Calculated properties

Mo1 O6 Ti1 V2 (R3, no. 146) was studied in DFT (r2SCAN) (remark: doubtful), where its formation energy equals -2.60 eV/atom.

As1 Ba2 Ca4 P2 Sb1 (I4mm, no. 107) was studied in DFT (r2SCAN), where its formation energy equals -1.24 eV/atom.